First-principles data

| crystal | symmetry | case | functional | result | observed |
|---|---|---|---|---|---|
| MnFe2Ni3 | P4/mmm, #123 | - | MS1 | magnetic moment 2.01 μB/atom | - |
| cadmium sulphide (CdS) | P4_2/mnm, #136 | -3.6% strain along the [110] axis, no transverse cell relaxation | LDA | computed smallest direct gap 0.951 eV | unstrained CdS (hexagonal, P63mc): band gap = 2.42 eV |